Simulation summary

When Cu3PdO4 (space group Cmmm) (temperature: 300) is calculated with Boltzmann equation in the hybrid HSE06, the mean relative phonon linewidth at 300 K (HSE06) is 0.6 % and the wave-like tunneling fraction of κ_L at 300 K from the Boltzmann transport equation with HSE06 is 0.36 %.
We ran Boltzmann equation in the hybrid HSE06 on CuNb2O6 (space group I222) (temperature: 300) and found that its mean relative phonon linewidth at 300 K (HSE06) is 2.0 % and its wave-like tunneling fraction of κ_L at 300 K from the Boltzmann transport equation with HSE06 is 9.37 %.
We ran Boltzmann equation in the hybrid HSE06 on Dy4HfMo3O14 (space group No. 148) (temperature: 300) and found that its mean relative phonon linewidth at 300 K (HSE06) is 13.0 %.
When KCuHgSiTe4 (space group No. 144) (temperature: 300) is calculated with Boltzmann equation in the hybrid HSE06, the mean relative phonon linewidth at 300 K (HSE06) is 9.5 %.